the study of adsorption in HSE06+D4 (starting from r2SCAN's structures) run on Sr₂Cu₃Ge₅ (Ibam), (101) surface plane finished: adsorption energy of H by HSE06+D4 = -0.40 eV, adsorption energy of CO by HSE06+D4 = -0.84 eV, adsorption energy of H less that of CO by HSE06+D4 = 0.45 eV
the study of adsorption in HSE06+D4 (starting from r2SCAN's structures) run on ZrRuSi (P-62m), (11-21) surface plane finished: adsorption energy of H by HSE06+D4 = -1.41 eV
the study of adsorption in HSE06+D4 (starting from r2SCAN's structures) run on CdZn3O4 (P3m1), (11-20) surface (remark: at this coverage) finished: adsorption energy of H by HSE06+D4 = -0.324 eV
the study of adsorption in HSE06+D4 (starting from r2SCAN's structures) run on BaCaSi (Pnma), (101) surface plane (remark: at this coverage) finished: adsorption energy of H by HSE06+D4 = -0.49 eV
the study of adsorption in HSE06+D4 (starting from r2SCAN's structures) run on Cd₂GeSe₄ (I-42m), (101) surface plane finished: adsorption energy of H by HSE06+D4 = 0.96 eV
the study of adsorption in HSE06+D4 (starting from r2SCAN's structures) run on HfTiN (Cmmm), (100) surface plane finished: adsorption energy of H by HSE06+D4 = -1.26 eV, adsorption energy of N by HSE06+D4 = -2.38 eV, adsorption energy of H less that of N by HSE06+D4 = 1.13 eV
the study of adsorption in HSE06+D4 (starting from r2SCAN's structures) run on ZrTi3N4 (Cmmm), (201) surface finished: adsorption energy of H by HSE06+D4 = -0.20 eV, adsorption energy of Cl by HSE06+D4 = -2.37 eV, adsorption energy of H less that of Cl by HSE06+D4 = 2.17 eV
the study of adsorption in HSE06+D4 (starting from r2SCAN's structures) run on Ti₃AlC₄ (Pm-3m), (100) surface plane (remark: on one of two sides that nearly tie) finished: adsorption energy of H by HSE06+D4 = -1.52 eV, adsorption energy of H less that of S by HSE06+D4 = 0.54 eV
the study of adsorption in HSE06+D4 (starting from r2SCAN's structures) run on NiPdSi₂ (Pmc2₁), (110) surface plane finished: adsorption energy of H by HSE06+D4 = -0.74 eV, adsorption energy of CO by HSE06+D4 = -1.02 eV, adsorption energy of H less that of CO by HSE06+D4 = 0.28 eV
the study of adsorption in HSE06+D4 (starting from r2SCAN's structures) run on wurtzite-stannite Cu₂ZnGeS₄ (Pmn2₁), (010) surface plane finished: adsorption energy of H by HSE06+D4 = 1.15 eV
the study of adsorption in HSE06+D4 (starting from r2SCAN+rVV10's structures) run on SbTe₂ (P-3m1), (01-13) surface plane finished: adsorption energy of H by HSE06+D4 = 0.16 eV
the study of adsorption in HSE06+D4 (starting from r2SCAN's structures) run on cubic Sr2Si (Fm-3m), (111) surface, slab: large (remark: at this coverage) finished: adsorption energy of H by HSE06+D4 = 0.03 eV